Computed values

When orthorhombic IrF6 is calculated with rev-vdW-DF2 (remark: open d shells are described poorly without a U), the nearest-neighbor F-F distance is 2.631 Å and the shortest F-Ir interatomic distance is 1.862 Å.
We ran rev-vdW-DF2 on rhombohedral ScF3 in R-3c (remark: has imaginary modes) and found that its nearest-neighbor F-F distance is 2.860 Å and its shortest F-Sc interatomic distance is 2.024 Å.